First-principles data

[PBEsol on HSE06 geometries] α-Al2O3, Ta at an interstitial site (Ta(i)), charge -1, spin 1, about C1 symmetry, nucleus: Al with 4 O at 1.81 to 1.91 Å, 2.34 Å from the atom with the most spin (remark: this charge is never the stable one; the ground state is unsure; the isotropic part lacks core polarization): a_iso(²⁷Al) = -24.9 MHz, b(²⁷Al) = (A_∥ − A_iso)/2 = -1.05 MHz
[PBEsol on r2SCAN+rVV10 geometries] perovskite NaTaO3, (110) film at +2% biaxial strain, space group Pna21, pseudocubic axes a ≤ b (remark: not checked against measurements): average a-axis dynamical effective charge of oxygen = -3.14 e, average Born dynamical charge of O along b = -3.14 e, mean Z*_cc(O) = -3.09 e
[DFT (PBEsol)] hydroxylated monoclinic HfO2(-111) slab carrying 2.3 bridging and 2.3 terminal OH groups per square nanometer, band of the wag of CH2 bonded to Al and C (mixed with the rock of CH3 bonded to C; 2 modes per cell) at the reacting site after the step O-H* + AlEt3 → O-AlEt2* + C2H6, 1.3 nm² cell (remark: not checked against measurements; the product may have lower forms): out-of-plane IR intensity per cell = 3.7 km/mol
[r2SCAN meta-GGA] BeSe [F-43m, #216], in tension along [100], other stresses relaxed: ΔV/V_0 at 15% tensile strain = 8.4 %, ΔV/V_0 at 17.5% tensile strain = 10.1 %, ΔV/V_0 at 20% tensile strain = 12.0 %, ΔV/V_0 at 22.5% tensile strain = 13.9 %, ΔV/V_0 at 25% tensile strain = 16.0 %, ΔV/V_0 at 27.5% tensile strain = 18.1 %